First-principles data

When RbGaP4O12 (#12) is calculated with DFT-HSE06, the calculated band-gap energy is 6.87 eV.